When a (100) slab of Ag₂CuIn (space group I4̄m2, #119) (8.1-Å-thick slab) is calculated with DFT-PBEsol (remark: doubtful), the average DOS within approximately ±0.2 eV of the Fermi level is 0.317 states/eV per atom.
When Ge substituting for Sb (site 1 of 4) in GaAl3Sb4 (space group R3m) (1 in 16) is calculated with DFT-r2SCAN, the cell parameter a is 4.338 Å, the unit cell dimension c is 42.68 Å, the mean distance between the dopant and its 4 nearest neighbours is 2.485 Å and the per-atom volume change ΔV/V_0 is -1.409 %.
When a (112̄0) slab of Ti₂CN (space group R3̄m, #166) (6.1-Å-thick slab) is calculated with vdW-DF, the average DOS within approximately ±0.2 eV of the Fermi level is 0.588 states/eV per atom.
We ran DFT-PBEsol on ordered Ba₀.₅Ca₀.₅Pd₂As₂ (space group I4/mmm, #139) and found that its cell volume per atom is 19.9 A^3/atom.
We ran DFT-PBEsol on a (112̄0) slab of WC-type niobium mononitride (5.9-Å-thick slab) and found that its electron work function is 4.07 eV. Experimentally, NbN (phase not stated) has a work function of 3.92 eV.
We ran DFT-PBE on a (112̄0) slab of Ga₃B₂As₄Sb (space group R3m, #160) (7.7-Å-thick slab) and found that its ionization potential (IP) is 4.91 eV.
When a neutral Ta vacancy in TaNbO₅ (space group Pm, #6) (28-site supercell) is calculated with DFT-PBE, the average outward relaxation of the first-neighbor shell around the defect is 0.132 Å and the greatest distance moved by any host atom is 0.588 Å.
We ran DFT (LDA) on P on the O site in monteponite (cadmium(II) oxide) (1 of 16 replaced) (remark: doubtful: it includes the strain energy of another functional's geometry) and found that its energy of substitution is 4.34 eV.
When a neutral Ge vacancy (next to 3 Pt) in La₂PtZnGe₂ (space group P6̄m2, #187) (24-atom supercell, referenced to the pure elements) is calculated with DFT-PBEsol, the ΔE_f is 2.58 eV.
When the (10-10) surface of wurtzite ZnSe (space group P63mc) (10.3 Å film) is calculated with DFT (LDA), the ionization potential (IP) is 5.65 eV. Experimentally, ZnSe (F-43m) has an ionisation energy of 6.7 eV (approximate value).
When a neutral Ta vacancy in TaNbC (space group P3m1) (27-atom cell) is calculated with DFT-PBEsol, the average outward relaxation of the first-neighbor shell around the defect is 0.078 Å and the greatest distance moved by any host atom is 0.078 Å.
We ran DFT-r2SCAN on Ga substituting for Ti (site 2 of 2) in HfTi2VO8 (space group Cmm2) (1 in 4) and found that its cell parameter a is 6.406 Å, its cell length b is 6.699 Å, its unit cell dimension c is 6.096 Å, its mean distance between the dopant and its 6 nearest neighbours is 1.993 Å and its per-atom volume change ΔV/V_0 is 1.018 %.